Computed values

1. monoclinic HfO₂, Va_O-Va_O pair, on O bonded to 4 Hf at 2.20 Å on average and O bonded to 4 Hf at 2.20 Å on average, magnetization 0 μB per cell at charge -2 and 1 μB per cell at charge -3: HISS (remark: the spin is unsure; a lower electronic state was found; such values missed their lab check) relaxation energy in charge state -2, from the equilibrium geometry of charge state -3 0.61 eV, S (q = -2, from the q = -3 geometry) 14, effective phonon energy at charge -2, -2/-3 configuration coordinate 30 meV, relaxation energy in charge state -3, from the equilibrium geometry of charge state -2 0.57 eV, S (q = -3, from the q = -2 geometry) 13, effective phonon energy at charge -3, -2/-3 configuration coordinate 29 meV
2. Ti(C6H6) adsorbed on Si/Ti-terminated C54-TiSi2(131) (axes a < b < c): rev-vdW-DF2 nearest surface Si distance from adsorbate Ti 2.53 angstrom, minimum Ti(ads)-Ti(surf) bond distance 2.82 angstrom, nearest surface Ti distance from adsorbate C 2.43 angstrom, length of the longest Ti-C bond within the adsorbed species 2.37 angstrom, longest carbon-carbon bond length in the adsorbate 1.46 angstrom
3. β-Si3N4(0001) with 6.0 OH and 6.0 NH per nm², N atom (in C12H33HfN4; bonded to H, 2 C and Hf) of reacted Hf(NEtMe)4 (turned into C12H33HfN4 (with H from the slab, on O)), coverage 0.67 per nm²: PBEsol ΔSCF on r2SCAN+rVV10 geometries (remark: not checked against measurements; the surface is metastable, as it has a lower form; other products may be lower) N 1s core-level shift relative to N bonded to 2 C and one Hf in gas-phase Hf(NEtMe)4 2.60 eV
4. bixbyite Y₂O₃, N_O-Va_Y pair, charge 0, spin 1, on the Y site with 6 O at a mean 2.28 Å, about C1 symmetry, nucleus: Y with 6 O at 2.18 to 2.63 Å, 3.42 Å from the atom with the most spin, mean of 2 alike: r2SCAN on HSE06 geometries local spin population from Voronoi analysis 0.009 electrons
5. SnSSe over HfSe₂ (Se, Sn and S planes from the bottom up) under AbC AcB-to-AbC BaC sliding, bottom-up stacking notation, uppercase anions, strained into a commensurate 1×1 cell: optB86b-vdW (remark: not checked against measurements; sensitive to the choice of valence shells) layer–layer binding energy per unit area, AbC AcB stacked 21.39 meV/Å^2, interlayer sliding energy barrier Eb from AbC AcB stacking order 21.99 meV per unit cell, ΔEb/A for sliding out of AbC AcB stacking 1.816 meV/Å^2, interlayer sliding energy barrier Eb from AbC BaC stacking order 7.64 meV per unit cell, τ_max for interlayer sliding out of AbC AcB stacking 379 MPa
6. amorphous phase of In-Ga-Zn-O with 1:3:6 cation stoichiometry, hydroxyl's O at interstitial H (charge +1): LAK with a full core hole on r2SCAN geometries (remark: such values missed their lab check; a learned potential made the glass; some sites aren't minima in HSE06; some sites include a lasting rearrangement of the glass) standard deviation (1σ) of the O K-edge absorption centroid shift over 31 sites 0.23 eV, ⟨ΔE_centroid⟩ (O K-edge XAS, same atom with defect minus without, mean over the 7 sites bonded to 1 Ga and 1 Zn) 0.96 eV, ⟨ΔE_centroid⟩ (O K-edge XAS, same atom with defect minus without, mean over the 3 sites bonded to 1 Ga and 2 Zn) 0.74 eV, ⟨ΔE_centroid⟩ (O K-edge XAS, same atom with defect minus without, mean over the 3 sites bonded to 1 In and 1 Zn) 0.95 eV, ⟨ΔE_centroid⟩ (O K-edge XAS, same atom with defect minus without, mean over the 6 sites bonded to 1 In and 2 Zn) 1.04 eV, shift of the O K-edge absorption centroid relative to the same atom without the defect, mean over the 8 sites bonded to 3 Zn 0.94 eV
7. NbAl₃ (I4/mmm), Bᵢ migration, highest TS for 2D diffusion in the (001) plane, B coordination: 4 Al + 2 Nb: r2SCAN net Bader charge of boron -2.39 e, volume of the B atom's Bader basin 16.5 Å^3
8. additional S atom in a-Ta₄N₅, one periodic cell, bottleneck saddle of the easiest infinite path, local environment N (1.60 Å), Ta (2.45, 2.47, 2.66, 2.92, 3.12 Å), ZPE-uncorrected: r2SCAN (remark: not checked against measurements; a site's energy may be too low, if the glass itself settled; a most stable site has a host atom moved to another place, and a lower one may have been missed; for H in metallic glasses such barriers are mostly above the measured ones; a learned potential made the glass) activation energy for diffusion Qd 4.92 eV
9. substitutional hydrogen on an oxygen site, H_O, in amorphous aluminum tin zinc oxide (Al:Sn:Zn = 1:2:4), q = -1, H–Sn = 1.73 Å, nearest O at 2.71 Å from H: r2SCAN (remark: a learned potential made the glass; this method's wavenumbers just missed their lab check) highest hydrogen mode frequency, harmonic 1818 cm^-1, q_Bader(H) -0.40 e
10. gaseous In(CF3)2, name: bis(trifluoromethyl)indium: binary-encounter-Bethe (BEB) theory on G0W0 levels//ωB97X-D3(BJ) (remark: not checked against measurements) electron-impact total ionization cross section (TICS) at 70 eV 13.3 Å², electron-impact total ionization cross section (TICS) at 100 eV 14.2 Å², electron-impact total ionization cross section (TICS) at 200 eV 13.1 Å², electron-impact total ionization cross section (TICS) at 500 eV 8.70 Å², electron-impact total ionization cross section (TICS) at 1000 eV 5.56 Å²
11. rutile GeO2 (P42/mnm) with Ta on 4.17% of the Ge sites (1.5×10²¹ cm⁻³), periodic array of neutral dopants, at the undoped r2SCAN lattice: r2SCAN (remark: the same calculation in HSE06 missed its lab check; dopant states pin the Fermi level, so the carrier count is an estimate) spin-orbit correction to the optical effective mass m*_opt in a rigid-band model of the pristine host at equal electron density 0.0 %
12. Rh(Me-amd)(CO)2 adsorbed on Rh(111) precovered with 1.9 Me-amd per nm², 1.57 nm² cell, Me-amd: N,N'-dimethylacetamidinate: RPBE//rev-vdW-DF2 (remark: the same calculation in rev-vdW-DF2 missed its lab check on clean surfaces) adsorption energy ΔE_ads (exothermic negative) -0.01 eV
13. Pd at the coincidence interface of Ir(111) with Ti-terminated TiN(111), one solute atom per 1.02 nm², matched at 16:13 surface cells, rotated by 13.9°, TiN strained by 0.8% and 0.8%: PBEsol (remark: the same calculation in r2SCAN missed its lab check; an idealized interface, with no sites tried inside the TiN; the conductor would break within itself first) Rice-Wang change in work of separation per solute atom, solute on the Ir fracture surface (negative if embrittling) -0.25 eV
14. AlN (wurtzite), Zn content 16.7% and Hf content 16.7% of cation sites, (0001) film, -1% biaxial strain, Al₃₂Zn₈Hf₈N₄₈ SQS cell, homogeneous polarization switching via the h-BN-like structure: HSE06 on r2SCAN+rVV10 geometries calculated band gap Eg (at the transition state) 2.3 eV
15. gas-phase reaction ZnCpMe → ZnCp + Me: a collision-limit estimate on ωB97M(2)//PBE0-D3(BJ) (remark: not checked against measurements) log10 of an upper bound on the high-pressure rate constant in s⁻¹ at 200 °C -16.0, log10 of an upper bound on the high-pressure rate constant in s⁻¹ at 300 °C -10.0, log10 of an upper bound on the high-pressure rate constant in s⁻¹ at 400 °C -5.8
16. gaseous Pt(OH)2, name: dihydroxoplatinum: binary-encounter-Bethe (BEB) theory on Hartree-Fock orbitals with an ωB97M-V threshold (remark: not checked against measurements; its ionization threshold is unsure; a ground state's spin is unsure) electron-impact total ionization cross section (TICS) at 10 eV 0.00985 Å², electron-impact total ionization cross section (TICS) at 12 eV 0.130 Å²
17. Mo substituting for Al at the Σ11 (113)[1-10] symmetric tilt grain boundary in L12 Al3Sc, 1.81 solute atoms per nm²: PBEsol + Landauer transport (remark: the same calculation in r2SCAN missed its lab check on pure metals' clean boundaries; may not be converged) change in specific resistance relative to the clean grain boundary -0.11 fΩ m², ASR (area-specific resistance) 1.60 fΩ m², mean electron reflectance 48.0 %, Landauer conductance divided by cross-sectional area 0.2993 ×10¹⁵ S/m²
18. Al4Sb3As (P-43m), Te on Sb's site, an ordered alloy, in the growth that favours it most, with chemical potentials relative to the elements of -0.88 eV for Te and -0.48 eV for Sb: r2SCAN+rVV10 with HSE06 band edges + a hydrogenic model with r2SCAN's band mass (remark: not checked against measurements) ΔEf(q = 0) with the Fermi energy at the VBM 0.81 eV
19. O-site N with added F close to the a-Al₂O₃/a-InGaZnO₄ interface, distance from interface 1 into the amorphous InGaZnO₄: 6.5 Å: TASK (remark: one site in one model; a metastable level in HSE06; includes a wider rearrangement of the stack; an unsure charge correction; its depth differs with its charge; the same calculation in HSE06 missed its lab check) ε(+6/+5) − E_VBM, a-InGaZnO₄ 1.47 eV
20. TaN (P6̄m2), In_Ta center: PBEsol on r2SCAN geometries (remark: not checked against measurements) dissolution energy of In with elemental bulk In and Ta as reference states 5.22 eV
21. Mg interstitial in a-SnO₂, Fermi level at the middle of the band gap: r2SCAN+rVV10 on r2SCAN geometries (remark: not checked against measurements; a learned potential made the glass) preferred charge state 2 e
22. rutile GeO₂, Co_Ge center, charge 0, spin 1/2, about D2h symmetry, nucleus: O with 1 Co at 1.87 Å and 2 Ge at 1.89 Å, 1.87 Å from the atom with the most spin, mean of 2 alike: r2SCAN on HSE06 geometries (remark: in a test radical the isotropic part was over 25% off the all-electron value) ¹⁷O isotropic hyperfine coupling constant -4.59 MHz, A_dip(¹⁷O) (A∥ = A_iso + 2A_dip) -11.2 MHz
23. a shorted capacitor of polar (Pca21) Hf0.5Zr0.5O2 (001) between W(110) electrodes, 8 cation planes thick, ordered alloy, bcc W strained to fit the film, single domain, polarization counted from cubic fluorite, with Si in place of all the outermost cations at its top interface, at the top electrode: RPBE on r2SCAN+rVV10 geometries (remark: the same calculation in r2SCAN+rVV10 missed its lab check; an interface reacted; includes any change in the interface's bonding) Φn(P away from electrode) − Φn(P toward electrode) 0.48 eV
24. Ge, Re_Ge center, most favourable atomic arrangement for each defect charge: HSE06 V_rel (q = -1, EF = VBM) -0.4 Å^3, V_rel (q = -1, EF = CBM) -8.5 Å^3, change in formation energy per unit tensile biaxial strain in the (001) plane for charge state -1 with the Fermi level at the valence band maximum 2 meV/%, formation energy change per unit tensile strain under [110] uniaxial stress, q = -1, EF at the valence band maximum 1 meV/%
25. F_O defect in a-In-Ga-Zn-O with a cation ratio of In:Ga:Zn = 1:4:1, on a fourfold-coordinated O site with Ga (1.85, 1.90, 2.13 Å) and Zn (2.20 Å) neighbors in the pristine host: r2SCAN (remark: a learned potential made the glass; not checked against measurements; one site in one model) Fermi level, counted upwards from the conduction band minimum, at which the ion takes two electrons and parts into a neutral O vacancy and a distant ion (charge +1) 0.66 eV
26. reaction Si(OH)₃-SiH₂F + H2O (Si-Si cleavage, aqueous, Si cluster model), associative pathway in pure water, 3 extra explicit H2O: ωB97M-V/C-PCM//B3LYP-D4 (remark: this method missed its lab check) relative Gibbs energy of the pre-reactive complex (25 °C, separated reactants as zero) 9.1 kJ/mol, Gibbs free energy change at 25 °C from the separated reactants to transition state 1 (Si-O bond-forming step) 48.0 kJ/mol, relative Gibbs energy of intermediate 1 (adduct, 25 °C, separated reactants = 0) 49.4 kJ/mol, ΔG(separated reactants → TS2) at 25 °C (H transfer with Si–Si bond breaking) 104.0 kJ/mol, ΔG(separated reactants → Int2) at 25 °C, with the bond cleaved and a new substituent on the central atom 70.4 kJ/mol, relative free energy of TS3 (3 H transfers, 25 °C, isolated reactants = 0) 72.3 kJ/mol
27. single W adatom on the Mo(110) surface alloy with 25 at.% Cu in the outermost layer: PBEsol (remark: not checked against measurements; the added element's arrangement is assumed) Ea for hopping along the fast-diffusion direction 1.127 eV, energy barrier for the exchange mechanism with a surface atom 1.008 eV
28. gaseous Pt(CO)2(NCMe), name: (acetonitrile)dicarbonylplatinum: PBE0-D3(BJ)//ωB97X-D3(BJ) (remark: not checked against measurements; the ion may have a lower form) AEA (anion consists of loosely bound fragments) 1.00 eV
29. one Ar atom on free-standing graphene with a trivacancy: rev-vdW-DF2 on r2SCAN+rVV10 geometries (remark: r2SCAN+rVV10 missed its lab check on the few such cases measured) energy of physisorption (negative if energetically favourable) -0.100 eV
30. gaseous Mo(CO)5(NMe3), name: pentacarbonyl(trimethylamine)molybdenum: ωB97X-D3(BJ) zero-point energy EZP 4.527 eV
31. aqueous cleavage of the Si-Si bond of SiH(OSiH3)(SiH3)-SiH3 (a cluster model of silicon's native oxide) by acid hydrolysis with H3O⁺, explicit solvation by 3 extra waters, 1 molar etchant, direct channel, not via an adduct: ωB97M-V/SMD//B3LYP-D4 (remark: this method missed its lab check; probably too high, as the hydronium must stay beside the bond) relative Gibbs energy of the pre-reactive complex (25 °C, separated reactants as zero) 42.3 kJ/mol, Gibbs free energy of the transition state (Si–O formation, Si–Si cleavage and 2 H transfers) relative to the separated reactants at 25 °C 163.1 kJ/mol, ΔG of the product complex vs. separated reactants (25 °C) -51.8 kJ/mol
32. α-Al₂O₃ (R3̄c), Cl_O-Oᵢ pair, charge 0, spin 1/2, about C1 symmetry, nucleus: Al with 7 O at 1.87 to 2.18 Å, 1.95 Å from the atom with the most spin: DD-PBE0 on HSE06 geometries (remark: this charge is never the stable one) ²⁷Al quadrupolar coupling constant 2.94 MHz, local spin population from Voronoi analysis -0.009 electrons